DFT results

An O atom (bonded to 1 In, 1 Ga and 2 Zn; 3.13 Å from the defect) at an O vacancy holding one H (charge -1; as H on metal; the missing O was bonded to 2 In and 2 Zn; nearest metals Zn at 1.5 Å, In at 2.1 Å, In at 2.2 Å, Zn at 2.4 Å and In at 3.4 Å) in amorphous In-Ga-Zn oxide (In:Ga:Zn = 2:1:1) was studied in DFT-r2SCAN (remark: such values missed their lab check; a learned potential made the glass; it may ionize in a larger cell; metals trap two of the electrons, and in HSE06 such forms are almost never as stable as charge +1), where its ¹⁷O quadrupolar coupling constant C_Q equals -1.96 MHz and its EFG asymmetry parameter η equals 0.80. Within LAK on r2SCAN geometries, an O atom (bonded to 1 In, 1 Ga and 2 Zn; to 1 In, 1 Ga and 1 Zn without the defect; 2.24 Å from the defect) at an O vacancy holding one H (charge +1; as H on metal; the missing O was bonded to 1 Ga and 2 Zn; nearest metals Ga at 1.7 Å, Zn at 1.8 Å, Zn at 2.4 Å, Zn at 3.3 Å and Zn at 3.4 Å) in low-density amorphous structure of InGaZnO4 at 5.53 grams per cubic centimetre (remark: such values missed their lab check; a learned potential made the glass) is found to have a ¹⁷O quadrupolar coupling constant C_Q of -2.22 MHz. An O atom (bonded to 1 Ga and 2 Zn; 3.09 Å from the defect) at an O vacancy holding one H (charge +1; as H on metal; the missing O was bonded to 2 In, 1 Ga and 1 Zn; nearest metals Zn at 2.0 Å, In at 2.1 Å, Ga at 2.3 Å, In at 2.5 Å and Zn at 3.2 Å) in amorphous oxide with a metal composition of In:Ga:Zn = 3:1:2 was studied in LAK on r2SCAN geometries (remark: such values missed their lab check; a learned potential made the glass), where its ¹⁷O quadrupolar coupling constant C_Q equals 4.70 MHz. Within LAK on r2SCAN geometries, an O atom (bonded to 3 Ga at 1.88 to 1.98 Å) in amorphous oxide with a metal composition of In:Ga:Zn = 1:2:1 (defect-free, quenched sample 1) (remark: such values missed their lab check; a learned potential made the glass) is found to have a ¹⁷O quadrupolar coupling constant C_Q of 4.67 MHz. Within LAK on r2SCAN geometries, an O atom (bonded to 3 In and 1 Zn; 2.49 Å from the defect) at interstitial H (charge -1; as a hydroxyl; nearest metals Zn at 2.3 Å, In at 2.5 Å, In at 2.6 Å, In at 2.8 Å and In at 2.8 Å) in amorphous In-Zn mixed oxide with a molar In-to-Zn ratio of 1:1 (remark: such values missed their lab check; a learned potential made the glass; metals trap two of the electrons, and in HSE06 such forms are almost never as stable as charge +1; includes a lasting rearrangement of the glass) is found to have a ¹⁷O quadrupolar coupling constant C_Q of -1.48 MHz. Within HSE06 on r2SCAN geometries, an O atom (bonded to 4 In; 2.71 Å from the defect) at an O vacancy (charge +2; the missing O was bonded to 4 In; nearest metals In at 1.9 Å, In at 2.3 Å, In at 2.6 Å, In at 2.8 Å and In at 3.0 Å) in am-In2O3 (remark: such values missed their lab check; a learned potential made the glass) is found to have a ¹⁷O quadrupolar coupling constant C_Q of 3.44 MHz. An O atom (bonded to 3 In; 2.80 Å from the defect) at interstitial H (charge +1; as a hydroxyl; nearest metals Ga at 2.4 Å, Ga at 2.5 Å, Ga at 2.6 Å, Ga at 2.6 Å and In at 2.7 Å) in amorphous oxide with a metal composition of In:Ga:Zn = 1:4:1 was studied in DFT-r2SCAN (remark: such values missed their lab check; a learned potential made the glass), where its ¹⁷O quadrupolar coupling constant C_Q equals 6.20 MHz and its EFG asymmetry parameter η equals 0.20. An O atom (bonded to 2 Ga and 1 Zn; 2.68 Å from the defect) at interstitial H (charge -1; as H on metal; nearest metals Ga at 1.6 Å, Zn at 2.1 Å, Ga at 2.6 Å, Zn at 2.7 Å and Ga at 3.1 Å) in amorphous In-Ga-Zn oxide (In:Ga:Zn = 1:1:2) was studied in LAK on r2SCAN geometries (remark: such values missed their lab check; a learned potential made the glass; usually not the lowest form at this charge), where its ¹⁷O quadrupolar coupling constant C_Q equals 4.68 MHz. Within HSE06 on r2SCAN geometries, an O atom (bonded to 3 Ga; 1.78 Å from the defect) at interstitial H (charge +1; as a hydroxyl; nearest metals Ga at 2.4 Å, Ga at 2.6 Å, Ga at 2.6 Å, Ga at 2.8 Å and Ga at 3.4 Å) in amorphous Ga-Zn mixed oxide with a molar Ga-to-Zn ratio of 5:1 (remark: such values missed their lab check; a learned potential made the glass; includes a lasting rearrangement of the glass) is found to have a ¹⁷O quadrupolar coupling constant C_Q of -3.92 MHz. Within DFT-r2SCAN, an O atom (bonded to 2 Ga and 1 Zn; 2.54 Å from the defect) at interstitial H (charge -1; as a hydroxyl; nearest metals Zn at 2.3 Å, Zn at 2.4 Å, Ga at 2.4 Å, Zn at 2.7 Å and Zn at 2.9 Å) in amorphous oxide with a metal composition of In:Ga:Zn = 1:3:6 (remark: such values missed their lab check; a learned potential made the glass; metals trap two of the electrons, and in HSE06 such forms are almost never as stable as charge +1) is found to have a ¹⁷O quadrupolar coupling constant C_Q of 4.64 MHz and an EFG asymmetry parameter η of 0.40. An O atom (bonded to 1 In and 2 Ga at 1.86 to 2.09 Å) in amorphous oxide with a metal composition of In:Ga:Zn = 2:2:1 (defect-free, quenched sample 3) was studied in LAK on r2SCAN geometries (remark: such values missed their lab check; a learned potential made the glass), where its ¹⁷O quadrupolar coupling constant C_Q equals 2.71 MHz. An O atom (bonded to 1 In and 2 Ga; 3.46 Å from the defect) at an O vacancy holding one H (charge +1; as H on metal; the missing O was bonded to 1 In and 3 Ga; nearest metals Ga at 2.1 Å, Ga at 2.1 Å, In at 2.2 Å, Ga at 2.4 Å and Ga at 3.2 Å) in amorphous In-Ga mixed oxide with a molar In-to-Ga ratio of 1:2 was studied in HSE06 on r2SCAN geometries (remark: such values missed their lab check; a learned potential made the glass), where its ¹⁷O quadrupolar coupling constant C_Q equals 5.57 MHz.